According to rev-vdW-DF2, the band of the antisymmetric N-C stretch of CH3 bonded to N (3 modes per cell) at the reacting site after the step S-H* + Hf(NMe2)4 → S-Hf(NMe2)3* + HNMe2 on Ge(100)-2×1 saturated with one SH and one H per dimer (SH groups aligned on one side of the row) (slab model with a cell area of 1.3 nm²) (remark: not checked against measurements; the product may have lower forms) has an integrated IR absorption intensity per cell, polarised along the surface normal of 22 km/mol.
At the r2SCAN on HSE06 geometries level, La on Hf's site in HfSiO4 (I41/amd) (charge 0, spin 1/2, about C1 symmetry) (remark: the defect's images may have set the spin's place) shows a total spin population on the Hf atoms of -0.02 electrons, a total spin population on the La atoms of 0.01 electrons, a total spin population on the O atoms of 1.03 electrons and a total spin population on the Si atoms of -0.01 electrons.
According to r2SCAN, an In atom (bonded to 6 O; 3.95 Å from the defect) at interstitial H (charge +1; as a hydroxyl; nearest metals Zn at 2.5 Å, In at 2.6 Å, In at 2.6 Å, In at 3.3 Å and Zn at 3.4 Å) in amorphous In-Ga-Zn oxide (In:Ga:Zn = 4:1:1) (remark: not checked against measurements; a learned potential made the glass; without the cell's charged background, about 0.2 eV higher per unit of positive charge; with the core hole its sign may differ) has an In 1s binding energy shift in the initial-state approximation, relative to the In mean in the pristine film of -0.10 eV and a ΔEB(In 1s, initial state) with respect to the same site in the defect-free cell of -0.05 eV.
At the r2SCAN ΔSCF level, Al on Zr's site next to Sr on Zr's site in monoclinic ZrO2 (P21/c) (charge -3, atom: Al with 6 O at 1.81 to 2.17 Å, part of the defect) (remark: such values missed their lab check, which had only other elements) shows an Al 2p core-level shift with respect to Al_Zr in the -1 charge state of -0.63 eV, an initial-state component of the Al 2p XPS chemical shift, referenced to aluminum substituting for zirconium in the -1 charge state of -0.65 eV and a final-state contribution to the Al 2p core-level shift relative to Al on the Zr site in charge state -1 of 0.02 eV.
According to HSE06-D3(BJ)//r2SCAN+rVV10, the reaction H* + H* → H2(g) (recombinative desorption) at two top atoms that face each other across a trough (Si-H and Ge-H) on H-covered Si(110) (1.25 nm² cell) (remark: not checked against measurements) has a ΔE to the non-interacting products (reaction energy) of 2.06 eV, an energy of reaction to the adsorbed products (desorption not included) of 2.01 eV and an energy of desorption of the gaseous product of 0.05 eV.
At the r2SCAN+rVV10 level, Sn_1 on Mg(0001) shows a minimum adatom–Mg distance in the ground-state adsorption geometry of 2.84 angstrom, an adatom height at the lowest-energy site, relative to the outermost atom of the clean surface of 2.05 angstrom and a Hirshfeld spin moment (absolute value) of the adsorbed atom at its global-minimum adsorption site of 0.00 μ_B.
According to HSE06 on r2SCAN geometries, substitutional Cu on the Ga site at a perfect basal ⟨a⟩ screw dislocation in hexagonal GaN (gallium nitride) (P6_3mc) (Burgers vector 1/3⟨11-20⟩, line along ⟨11-20⟩, core structure: shuffle set, in the middle of a six-membered ring, one defect per 12.7 Å of line) (remark: the same calculation in r2SCAN missed its lab check in Si) has a binding energy to the dislocation in charge state -1 (positive = attractive) of 1.20 eV and a binding energy to the dislocation in charge state 0 (positive = attractive) of 1.18 eV.
According to r2SCAN+rVV10, the reaction Zr(OiPr)3* + F* → Zr vacancy + ZrF(OiPr)3(g) at a top Zr atom (originally bonded to 6 F; already out on the surface, 6.4 Å from its lattice site) on fluorinated monoclinic ZrO2(-111), with 18.0 F per nm² (in a rebuilt form of the surface, 1.33 nm² cell) (remark: not checked against measurements; includes a rearrangement of the surface; the surface has many rebuilt forms, and lower ones may exist; the surface is metastable, as it has a lower form) has an energy cost of releasing the etch product from the surface into the gas phase of 3.78 eV.
According to r2SCAN, a freestanding (111) thin film (t = 1.19 nm) of cubic Au (gold) (Fm-3m) (5 layers of atoms, upper face decorated with ordered oxygen adatoms at an areal density of 6.8 nm⁻²) (remark: this method missed its lab check on elements' work functions; partly reconstructed from the ideal cut; the adsorbed layer is unstable against desorbing as molecules) has a (Φ_top + Φ_bottom)/2 of 5.65 eV.
At the r2SCAN molecular dynamics level, one impact of a neutral 25 eV Ar atom on fluorinated m-HfO2(-111) slab with F coverage of 18.3 nm⁻² (incident at 55° from the normal, on a line that passes 1.85 Å from F 1.2 Å above the top and 0.91 Å from F 0.9 Å above the top, slab at 0 K, at the moment of the greatest force on the projectile) (remark: one trajectory, not a mean) shows a force acting on the projectile of 16.5 eV/Å, a distance between the projectile and the nearest F atom of 1.73 angstrom and a projectile position along the inward surface normal, with the highest host atom as zero of -2.23 angstrom.
At the r2SCAN+rVV10 level, OH on a c(2×2)-Cl/Cu(100) surface with half a monolayer of Cl in the fourfold hollows (coverage 0.99 × 10¹⁴ cm⁻², molecular state) shows an adsorbate charge state from Bader charge analysis (net charge, electron gain negative) of -0.60 e, a ΔWF on adsorption of 0.13 eV and an absolute value of the Hirshfeld magnetic moment on the adsorbate of 0.00 μ_B.
At the HSE06 level, an interfacial N dangling bond backed by three Ga, with F added, in SiO2 on the polar faces of GaN (distance from interface 2 1.1 Å, within GaN, (000-1) N-face in contact with SiO2) (remark: one site in one model; the passivant doesn't stay bonded at the defect; the defect moves or rebonds away from this site; this method missed its lab check) shows a Fermi contact coupling of 14N at the atom carrying the most spin, charge state -1 of 35.4 MHz.
According to r2SCAN-D4//rev-vdW-DF2, solid Cd(C17H29)2 (C17H29 has SMILES CC(C)(C)c1cc(C(C)(C)C)[c-](C(C)(C)C)c1) (molecular solid crystallizing in P21/c, primitive cell containing 2 formula units) (remark: the same calculation in rev-vdW-DF2 missed its lab check on differences between like compounds) has a magnitude of the static lattice energy (vibrations neglected) of 137.9 kJ mol⁻¹, an enthalpy of sublimation at 298 K, estimated as the static sublimation energy minus 2RT of 132.9 kJ mol⁻¹ and a D4 dispersion correction to the static sublimation energy of 105.1 kJ mol⁻¹.
At the HSE06 level, a nearest-neighbor Zr_Si–Cu_i pair in alpha-quartz silica (ground-state structure at each charge state q) (remark: the supercell may bias an open shell's anisotropy; not checked against measurements) shows a lowest of the three principal elastic dipole components, charge +2, Fermi level pinned to the VBM (positive = lattice dilation) of -4.0 eV, an intermediate principal component of the defect elastic dipole in charge state +2, Fermi energy at the valence-band maximum, positive for a defect that expands the host of 0.7 eV and a highest principal component of the elastic dipole tensor, P_max (charge state +2, Fermi level at the valence band maximum, positive for expansion of the host) of 11.2 eV.
According to r2SCAN, Re on Mo's site next to Se on S's site in 2H-MoS2 (P63/mmc) (2H polytype, at the measured lattice, charge -1) has a Bader charge of one S atom 2.4 Å from the defect center of -0.61 e, a q_Bader(S) averaged over 2 atoms 2.5 Å from the defect center of -0.59 e, a Bader charge of one Mo atom 2.6 Å from the defect center of 1.23 e, a Bader charge of one Mo atom 2.8 Å from the defect center of 1.19 e, a q_Bader(S) averaged over 2 atoms 3.3 Å from the defect center of -0.62 e and a Bader charge of one Mo atom 3.3 Å from the defect center of 1.23 e.
At the RPBE//r2SCAN+rVV10 level, the etch step (*Si)(*SiH)2Si• + ClF3(g) → (*Si)(*SiH)2SiF + ClF2(g) (the dangling bond taking F from ClF3) on Si(110) with a monolayer of H (one on each outermost Si atom) (lateral cell size: 1.25 nm²) (remark: r2SCAN+rVV10 missed its lab check on barriers; a structure isn't fully relaxed; no saddle was found; other bonds change too; semilocal DFT tends to lower or remove radicals' barriers) shows an overall energy barrier (largest increase from any state to a subsequent one, including desorption) of 1.93 eV.
At the LDA on r2SCAN+rVV10 geometries level, a shorted capacitor of wurtzite Al0.67Sc0.33N (0001) between a molybdenum (110) bottom electrode and a tungsten (110) top electrode (8 cation planes thick, ordered alloy with zigzag chains of the rarer cation, bcc Mo and bcc W strained to fit the film, abrupt single-domain model, polarized toward the top interface) (remark: the same calculation in HSE06 missed its lab check) shows a Φn (P pointing away from the interface) of 0.82 eV, an n-type SBH (polarization into the interface) of 1.18 eV, a p-type SBH (polarization away from the interface) of 2.00 eV and a φBp at the interface where P points from the film into the electrode of 1.64 eV.
According to PBEsol, the band of the in-plane vibration of H bonded to three Ru (2 modes per cell) at the reacting site after the step RuCp2 → C10H9Ru* + H* (RuCp2 dissociates at a C-H bond of a ring) on uncovered (0001) face of ruthenium (slab model with a cell area of 1.0 nm²) (remark: not checked against measurements; the product may have lower forms) has an integrated IR absorption intensity per cell, polarised along the surface normal of 0.7 km/mol.
According to transition-state theory on r2SCAN+rVV10, the reaction O-AlMeCl* + N2O → O-AlCl(OMe)* + N2 (oxidant's insertion; following O-H* + AlMe2Cl → O-AlMeCl* + CH4; the grafted Al is bonded to one O and two OH of the surface) on hydroxylated α-phase Al2O3(0001) at 15.3 bridging OH per nm² (computational cell spanning 1.37 nm^2) (remark: not checked against measurements) has a base-10 logarithm of the forward reaction rate constant (s⁻¹) from the adsorbed complex at 300 °C of -2.1 and a base-10 logarithm of the forward reaction rate constant (s⁻¹) from the adsorbed complex at 400 °C of -0.1.
At the r2SCAN+rVV10 level, Mg-substituted Pbca Hf0.5Zr0.5O2 (antipolar orthorhombic), Mg/(all cations) = 6.25%, compensating O vacancy site fraction = 3.12% (epitaxially strained to the (111) plane of the polar phase at -2% biaxial strain, in its own lowest-energy orientation, single Hf15Zr15Mg2O62 SQS) shows a cell volume normalized per cation site of 32.52 Å³ and a mean in-plane stress (tensile positive) of -7.1 GPa.
At the rev-vdW-DF2 level, an ordered monolayer of the alkyne C20H38 (C-H* + R-C≡CH → C-CH=CHR*, R = octadecyl) on H-terminated (111) face of diamond, one H on every top C atom (Γ = 3.65 molecules nm⁻², 1/cell) (remark: this kind of calculation missed its lab check) shows a d_SAM (top uncoated-surface atom to top adsorbate atom, excl. H) of 17.4 angstrom.
At the r2SCAN level, an O atom (bonded to 3 In; 3.11 Å from the defect) at an O vacancy holding two H (charge 0; as two H on metals; the missing O was bonded to 2 In and 1 Zn; nearest metals Zn at 1.9 Å, In at 2.2 Å, In at 2.4 Å, Zn at 3.2 Å and In at 3.4 Å) in amorphous InZnO_x (In/Zn = 5/1) (remark: such values missed their lab check; a learned potential made the glass; the structure isn't a minimum in HSE06) shows a ¹⁷O NMR quadrupolar coupling parameter C_Q of 4.10 MHz and an electric-field-gradient (EFG) asymmetry η of 0.56.
According to LAK on r2SCAN geometries, an O atom (bonded to 1 In and 2 Ga; 3.82 Å from the defect) at an O vacancy holding two H (charge +2; as one H on metal and a hydroxyl; the missing O was bonded to 1 In and 2 Ga; nearest metals Ga at 1.8 Å, Ga at 1.9 Å, In at 2.5 Å, Ga at 3.2 Å and Ga at 3.6 Å) in amorphous In-Ga oxide (In:Ga = 1:5) (remark: such values missed their lab check; a learned potential made the glass) has a ¹⁷O NMR quadrupolar coupling parameter C_Q of 4.75 MHz.
According to HISS + transition-state theory with a kT/h prefactor, a near-interface Si dangling bond (two C and one O back-bonds) at SiO2/3C-SiC(001) (0.8 Å into the 3C-SiC from interface 1, total charge 0, reaction: Si• + H2 → Si-H + H) (remark: one path at one site in one model; may include a change elsewhere in the stack; the reactants have a lower arrangement; the same calculation in HSE06 missed its lab check) has a common logarithm of the forward rate coefficient in s⁻¹, with zero-point correction, at 125 °C of 6.2 and a common logarithm of the forward rate coefficient in s⁻¹, with zero-point correction, at 400 °C of 9.2.
At the TASK on r2SCAN geometries level, GaP (F-43m) with Ge on 1.56% of the P sites (3.9×10²⁰ cm⁻³) (periodic array of neutral dopants, at the undoped r2SCAN lattice, no spin-orbit coupling) (remark: not checked against measurements) shows an energy shift upon doping of the lowest component of the split valence band maximum of -0.326 eV, a spectral weight carried by the lowest component of the split valence band maximum of 21 %, a valence band edge shift due to doping (second split component from the bottom) of 0.163 eV and a spectral weight of the second-lowest sublevel of the split valence band edge of 78 %.
At the HISS level, a substitutional fluorine impurity (F_O) in amorphous In-Ga-Zn-O of composition In:Ga:Zn = 2:1:2 (O site originally coordinated by Zn (1.98 Å) and two In (2.08 and 2.09 Å)) (remark: a learned potential made the glass; not checked against measurements; one site in one model) shows a Fermi level, counted upwards from the conduction band minimum, at which the ion takes two electrons and parts into a neutral O vacancy and a distant ion (charge +1) of 0.33 eV.
According to PBEsol at r2SCAN's lattice, a nearest-neighbor Al_Y–N_O pair in bixbyite yttria (charge +2, C1 symmetry, local vibrational mode: the 2nd highest of 5, shared by the defect's Al and N) (remark: its lab check passed, but had no case like this) has a harmonic wavenumber of 700 cm^-1.
At the RPBE ΔSCF on r2SCAN+rVV10 geometries level, a C atom (bonded to 3 H and C; one of 3 alike) of intact adsorbed dicobalt hexacarbonyl tert-butylacetylene on uncovered (111) face of rhodium (coverage 1.01 × 10¹⁴ cm⁻²) (remark: not checked against measurements; partly dissociated, with a bond stretched by over 18%; at best metastable, as a reacted form is lower; a charge-transfer final state, so the main line may lie higher) shows a core-level C 1s binding-energy shift (relative to C bonded to 3 H and C in gaseous CCTBA, after adding the adsorbate-free surface's work function) of -1.32 eV.
At the rev-vdW-DF2 level, the loss of one F atom from adsorbed AlClF to the Al/Ru-terminated RuAl(110) surface, leaving AlCl* and F* shows an aluminum-fluorine distance in the activated complex (bond being broken) of 2.71 angstrom, a TS imaginary mode frequency with a frozen slab (absolute value) of 107 cm^-1, a net Bader charge of the adsorbate at the transition state of 0.09 e and a ZPE correction to the forward barrier of -0.02 eV.
According to ωB97M-V/SMD//B3LYP-D4, the second TS for breaking the Si-Si bond of Si(OH)3-SiH2SiH3 (model cluster for silicon) by HF in water (3 further explicit waters, etchant at 1 mol/L, associative path; at this point: Si-Si breaks) has a Wiberg index of the scissile Si–Si bond to the leaving group of 0.19, an IAO-derived charge of the silicon center of 1.94 e and a leaving Si atom charge (IAO) of -0.36 e.
According to LAK on r2SCAN geometries, In2O3 (Ia-3) with Pb on 1.56% of the In sites (4.8×10²⁰ cm⁻³) (periodic array of neutral dopants, site beside 6 O, at the undoped r2SCAN lattice, site symmetry 2, no spin-orbit coupling) (remark: not checked against measurements; another form is close in energy, and other methods may prefer it) has a ΔE_VBM (doped minus undoped, host cores aligned) of -0.019 eV, a Bloch spectral weight of the VB edge of 99 %, a percentage contribution of lead to the valence band maximum (VBM) of 0.0 %, a change in CBM energy due to doping, with the host atom cores as reference of -0.156 eV, a CBM spectral weight of 91 % and a lead character of the conduction band edge of 6.9 %.
At the r2SCAN+rVV10 level, a slab of Pca2_1 Hf0.5Zr0.5O2(111) in contact on both sides with the (111) surface of short-circuited rhodium electrodes (6 cation planes thick, ordered alloy, fcc Rh strained to fit the film, abrupt single-domain model, polarization counted from cubic fluorite, with 1 O removed for each outermost cation at its top interface, polarized toward the top interface, at the interface that the polarization points away from) (remark: not checked against measurements) shows a number of contacts per unit area between film O and electrode Rh atoms of 11.0 per nm², a minimum distance between O in the film and Rh in the electrode of 1.98 angstrom, a mean contact distance d(O_film–Rh_electrode) of 2.19 angstrom, a number of contacts per unit area between film Zr and electrode Rh atoms of 17.7 per nm², a minimum distance between Zr in the film and Rh in the electrode of 2.86 angstrom and a mean contact distance d(Zr_film–Rh_electrode) of 3.41 angstrom.